DFT results

| formula | system | functional | transition-state C–H bond length for the bond being broken [Å] | absolute value of the transition-state imaginary frequency, frozen slab [cm-1] | q_Bader(ads) at the TS [e] | change in forward activation energy on including zero-point energy [eV] |
|---|---|---|---|---|---|---|
| reaction Ru(CH2CHCHCH2)(PhEt)* → Ru(CH2CHCHCH)(PhEt)* + H* on Ru(0001) | PhEt: ethylbenzene | rev-vdW-DF2 | 1.54 | 808 | -0.68 | -0.24 |